| crystal | functional | nearest surface W distance from adsorbate C [angstrom] | nearest surface W distance from adsorbate N [angstrom] | adsorbate C–H bond length [angstrom] | adsorbate C–N bond length [angstrom] |
|---|---|---|---|---|---|
| CH2N adsorbed on the W(110) surface | rev-vdW-DF2 | 2.25 | 2.06 | 1.10 | 1.40 |